{"formula": "gaseous La(NH2)3", "case": "name: triamidolanthanum", "xc": "binary-encounter-Bethe (BEB) theory on Hartree-Fock orbitals with an ωB97M-V threshold", "remark": "not checked against measurements; Hartree-Fock's electronic state may differ from DFT's", "total ionization cross section at an incident electron energy of 10 eV [Å²]": 0.392, "total ionization cross section at an incident electron energy of 12 eV [Å²]": 1.32, "total ionization cross section at an incident electron energy of 15 eV [Å²]": 3.10, "total ionization cross section at an incident electron energy of 20 eV [Å²]": 5.98, "total ionization cross section at an incident electron energy of 30 eV [Å²]": 9.70, "total ionization cross section at an incident electron energy of 50 eV [Å²]": 13.0}
{"formula": "4H-SiC", "sg": "P63mc", "case": "As on Si's site, 4H polytype, quasi-cubic (k) Si site, charge +1, no free-carrier scattering, 1e20 defects/cm³", "xc": "PBEsol (partly with r²SCAN force constants) + T-matrix and Boltzmann transport", "remark": "the same calculation in r2SCAN missed its lab check on dopants that give free carriers; the defect's scattering is probably a little low", "average phonon-defect relaxation rate 1/τ at 2 THz, force-constant change only [ns⁻¹]": 0.0034, "average phonon-defect relaxation rate 1/τ at 3 THz, force-constant change only [ns⁻¹]": 0.022, "average phonon-defect relaxation rate 1/τ at 4 THz, force-constant change only [ns⁻¹]": 0.075, "average phonon-defect relaxation rate 1/τ at 6 THz, force-constant change only [ns⁻¹]": 0.42, "average phonon-defect relaxation rate 1/τ at 8 THz, force-constant change only [ns⁻¹]": 2.8, "average phonon-defect relaxation rate 1/τ at 12 THz, force-constant change only [ns⁻¹]": 3.7}
{"formula": "clean (0001) surface of ruthenium", "case": "RuO4 adsorbed on a full inhibitor layer of hexanethiol (bound by HexSH → C6H13S* + ½ H2; 5.7 per nm²), less one molecule per cell,, 1.57 nm² slab cell, gas phase at 10 Pa", "xc": "transition-state theory on optB88-vdW//r²SCAN+rVV10", "remark": "not checked against measurements; with estimated vibrations", "base-10 logarithm of the equilibrium fractional coverage of the intact adsorbate at 250 °C, without reactions": 0.0}
{"formula": "reaction RhCp(CO)2(g) + 2 Al(CH3)2Cl(g) → RhAl(s) + Al(CH3)Cl2(g) + CpH(g) + 3/2 C2H2(g) + 2 CO(g) + 5/2 H2(g)", "xc": "ωB97M-V with measured sublimation enthalpies and rev-vdW-DF2's formation energy of the solid", "remark": "this method missed its lab check", "298 K reaction enthalpy [eV]": 2.81}
{"formula": "the gas-phase dissociation TaCl3Br⁺ → TaCl3 + Br⁺", "xc": "ωB97M-V//ωB97X-D3(BJ)", "remark": "not checked against measurements; includes a large, rough spin-orbit shift; a ground state's spin is unsure; spin-contaminated", "dissociation energy (T = 0 K) [eV]": 8.03}
{"formula": "a-SiN:H with 20 at.% H (Si44N62H26 model)", "case": "reaction Si-H + HF → Si-F + H2 of one molecule with one Si-H bond, one typical 1.49 Å Si–H bond, bonded neighbours: 1 H and 3 N for the target Si, 1 Si for the outgoing H", "xc": "r²SCAN on r²SCAN+rVV10 geometries", "remark": "barely checked against measurements; the glass is a bond-switching model; probably about 0.2 eV too low, to judge by coupled cluster on molecules", "E(TS) − E(free molecule) − E(empty glass) [eV]": 1.52, "E_act with respect to the molecule's most favorable state next to the bond [eV]": 1.91}
{"formula": "α-cristobalite SiO2(101) surface with 4.9 single silanol groups per nm²", "case": "O atom (in a molecule with no bond to the surface; bonded to C; accepting 2 H bonds from O) of intact adsorbed acetylacetone (enol), adsorption density 0.61 nm⁻²", "xc": "r²SCAN+rVV10", "r(O-C) [Å]": 1.27, "shortest accepted hydrogen-bond distance r(H···A) with O as donor [Å]": 1.49, "vertical offset Δz from the highest non-H atom of the pre-adsorption surface [Å]": 1.4}
{"formula": "amorphous In-Ga-Zn oxide (In:Ga:Zn = 4:1:1)", "case": "In atom (bonded to 6 O; 3.60 Å from the defect) at interstitial H (charge -1; as H on metal; nearest metals In at 1.9 Å, In at 2.1 Å, In at 2.9 Å, In at 3.0 Å and Zn at 3.4 Å)", "xc": "DFT-r2SCAN", "remark": "such values missed their lab check, which had only other elements; a learned potential made the glass; usually not the lowest form at this charge; the sign means little, as η is near 1", "C_Q(¹¹⁵In) [MHz]": -241, "EFG tensor asymmetry": 0.98}
{"formula": "Ga/Ta co-doped tetragonal ZrO2 (P42/nmc) with 3.12% Ga and 3.12% Ta on the cation sites", "case": "fully relaxed, single Zr30GaTaO64 SQS", "xc": "DFT (LDA)", "remark": "not checked against measurements", "average high-frequency dielectric constant ε∞": 5.58}
{"formula": "Si0.5Ge0.5(100)-(2×1), with one H on each dimer atom", "case": "recoil ejection of GeH from the surface, kick 25° from the outward normal at a random open azimuth to the group GeH as a whole, which has 2 Ge-Ge and 1 Ge-Si bonds to the surface and whose Ge lies 1.45 Å below the highest atom, 1.22 nm² cell at 0 K", "xc": "r²SCAN+rVV10 on r²SCAN geometries", "remark": "not checked against measurements", "unrelaxed removal energy of neutral GeH (all atoms fixed) [eV]": 6.19}
{"formula": "gas-phase dissociative electron attachment e⁻ + TaEtCl → TaEt⁻ + Cl", "xc": "ωB97M-V//ωB97X-D3(BJ)", "remark": "not checked against measurements; a ground state's spin is unsure", "thermochemical threshold Eth(0 K) [eV]": 4.73}
{"formula": "non-crystalline In–Ga–Zn oxide with [In]:[Ga]:[Zn] = 2:1:3", "case": "In atom (bonded to 5 O; to 6 O without the defect; 2.48 Å from the defect) at an O vacancy (charge +2; the missing O was bonded to 2 In, 1 Ga and 1 Zn; nearest metals In at 2.4 Å, In at 2.5 Å, Zn at 2.6 Å, Ga at 2.8 Å and Zn at 2.9 Å)", "xc": "DFT-r2SCAN", "remark": "not checked against measurements; a learned potential made the glass; without the cell's charged background, about 0.2 eV higher per unit of positive charge; with the core hole its sign may differ", "ΔEB(In 1s, initial state) with respect to the pristine-film In average [eV]": 0.23, "change in the atom's initial-state In 1s binding energy on introducing the defect [eV]": 0.23}
{"formula": "reaction Al(N(CH3)2)Cl2* → Al(N(CH3)2)Cl* + Cl* on Al-terminated θ-CuAl2(001)", "xc": "r²SCAN+rVV10//rev-vdW-DF2", "remark": "this method puts whole depositions too far uphill", "energy change of the surface reaction, each species adsorbed on its own [eV]": 0.15}
{"formula": "InAs:Cd (F-43m, N_Cd = 2.8×10²⁰ cm⁻³, 1.56% of In sites)", "case": "non-SOC calculation, ordered array of charge-neutral dopants, undoped r2SCAN+rVV10 cell parameters", "xc": "TASK on r²SCAN geometries", "remark": "not checked against measurements", "Fermi-surface band velocity as a fraction of the undoped band's, corrected for folding by the dopant superlattice": 0.97, "spectral weight retained by the unfolded band at EF [%]": 94, "Cd character of the band at the Fermi surface [%]": 1.7, "site-projected band weight at the Fermi surface (replaced atom, before doping) [%]": 0.4}
{"formula": "reaction Si(NH2)4 + H2SO4 → NH3 + Si(NH2)3(OS(O)2(OH)) in water", "case": "solutes in molecular (undissociated) form, 1 M in pure water, implicit solvation only", "xc": "DLPNO-CCSD(T)/CBS//B3LYP-D4 plus ωB97M-V/SMD solvation", "remark": "checked against only a few measurements", "reaction Gibbs energy ΔrG at 25 °C [kJ/mol]": -128.8}
{"formula": "ZrF4⁻ + CO⁺ ion-pair channel of gas-phase ZrF4(CO) under electron impact", "xc": "r²SCAN-D4//ωB97X-D3(BJ)", "remark": "not checked against measurements", "thermochemical threshold Eth(0 K) [eV]": 13.55}